First-principles data

[SevenNet-0+D3(BJ) (machine-learned potential)] ordered WSe1.25Te0.75 (space group P3m1, no. 156): single-crystal elastic constant C44 = 8.76 GPa, Poisson's ratio (Hill) = 0.354
[LDA] InBAsSb (space group Pmm2, no. 25): density of electronic states g(E) within roughly 0.2 eV on either side of the Fermi level = 0.488 states/eV per atom, ⟨vF⟩ = 6.588 10⁵ m/s